Calculated properties

DFT-PBE predicts that In5GaPSb2As3 (Cm) has an energy of mixing from In5GaPSb5 and In5GaPAs5 in the Cm structure of 10.31 meV/atom.